crystal  space group  theory  bulk modulus [GPa]
Sc4Bi3Se  R-3m  r2SCAN meta-GGA  68
orthorhombic Bi3SiS6  Cmc21  r²SCAN+rVV10  50
orthorhombic HfGaGe  Cmcm  r2SCAN meta-GGA  118
MnP-type platinum monogermanide  -  GGA-PBEsol  168